Calculated properties

ωB97M-V/C-PCM//B3LYP-D4 predicts that the aqueous cleavage of the Si-N bond of SiF3-NHSiH3 (a cluster model of silicon nitride) by HF (4 further explicit waters, etchant at 1 mol/L, associative path) (remark: this method missed its lab check) has a free energy of adduct intermediate IM3 with respect to the isolated reactants at 25 °C of -49.9 kJ/mol, a G_rel of TS4 (Si-N scission, H transfer, T = 25 °C, isolated reactants as zero) of 2.3 kJ/mol and a ΔG(separated reactants → product complex) at 25 °C of -58.0 kJ/mol.